{"compound": "NiAs-type MoN", "space_group": "P6₃/mmc, #194", "system": "shear strain of +6.75% between the [112̄0] and [0001] directions", "method": "DFT (PBEsol)", "nearest-neighbor distance averaged over all atoms [Å]": 2.100, "shortest N–X distance (X in the first shell) [Å]": 2.100, "maximum first-shell bond length around nitrogen [Å]": 2.225}
{"compound": "Li2InSn", "space_group": "Fm-3m", "method": "DFT (PBEsol)", "lowest zone-center optical phonon frequency (negative if imaginary) [cm⁻¹]": 80.21}
{"compound": "NiZn₅O₆", "space_group": "P3m1, #156", "system": "+2% isotropic strain within the (0001) plane", "method": "rigid-ion Morse (force field)", "atomic volume [Å3/atom]": 11.7}
{"compound": "Pb₂CaMoO₆", "space_group": "Fm3̄m, #225", "method": "DFT (PBEsol)", "lowest zone-center optical phonon frequency (negative if imaginary) [cm⁻¹]": -200.5, "mean clamped-ion dielectric constant": 7.368, "n∞ (orientational average)": 2.715, "optical anisotropy Δn (ne − no)": 0.000}
{"compound": "Li2TaNbO6", "space_group": "R-3", "method": "r2SCAN meta-GGA", "remark": "doubtful: it includes the strain energy of another functional's geometry", "E_form [eV per atom]": -2.90}
{"compound": "Al₂Cu", "space_group": "I4/mcm, #140", "system": "pressurized to 9 GPa", "method": "DFT (PBE)", "calculated bandgap [eV]": 0.00, "experimental value": "Al2Cu (Al2Cu type, I4/mcm) at ambient pressure: band gap 0 eV (a metal, no gap)"}
{"compound": "Ta3Al5", "space_group": "Pmmm", "method": "r2SCAN meta-GGA", "crystal density [g/cm3]": 8.739, "nearest-neighbor distance averaged over all atoms [Å]": 2.759, "a-axis lattice constant [Å]": 3.850, "b [Å]": 4.045, "lattice parameter c [Å]": 8.270, "avg. 1NN shell distance (Al site) [Å]": 2.959}
{"compound": "BaSrZr₂O₆", "space_group": "Pmm2, #25", "method": "DFT (PBEsol)", "maximum first-shell bond length around oxygen [Å]": 2.135}
{"compound": "HfTi2Nb2N5", "space_group": "R3m", "system": "-2% uniaxial strain along [0001]", "method": "MACE-MPA-0 (machine-learned potential)", "E(ε) − E(0) [meV/atom]": 2.962, "σ (uniaxial, tension positive) [GPa]": -4.497}
{"compound": "TaS₂", "system": "ultrathin sheet, in-plane εxx = εyy = -0.75%", "method": "PET-MAD-S 1.6 (machine-learned potential)", "remark": "without LO-TO splitting", "top zone-centre optical mode [cm⁻¹]": 367}
{"compound": "In₂AsSb", "space_group": "P3m1, #156", "system": "pressurized to 4.5 GPa", "method": "optB88-vdW", "atomic volume [Å3/atom]": 30.6}
{"compound": "Al₃PAs₂", "space_group": "Imm2, #44", "method": "PET-OMAD-S (machine-learned potential)", "atomic volume [Å3/atom]": 22.0}